First-principles data

HSE gives ruthenium in an interstitial position in diamond cubic Si (Fd-3m) (charge +1, spin 1/2, about D2d symmetry, nucleus: Si with 4 Si at 2.33 to 2.36 Å, 4.8 Å from the atom with the most spin, mean of 4 alike) (remark: the isotropic part lacks core polarization) an isotropic hyperfine constant a(²⁹Si) of 4.35 MHz and an A_dip(²⁹Si) (A∥ = A_iso + 2A_dip) of 0.18 MHz.